First-principles data

Q: What does hybrid DFT (HSE06) give for As on Ga's site with added H near the interface of Al2O3 on cation-terminated In0.5Ga0.5As(001) (9.3 Å into the In0.5Ga0.5As from interface 2, the lower cation-terminated (001) face of In0.5Ga0.5As against Al2O3) (remark: one site in one model; one charge is only metastable; this method missed its lab check)?
A: The ε(0/-1) − E_VBM, In0.5Ga0.5As is 0.66 eV.